{"formula": "InAlSb2", "sg": "R3m", "xc": "HSE06", "remark": "without LO-TO splitting", "highest-frequency Γ mode without LO–TO splitting [cm^-1]": 322}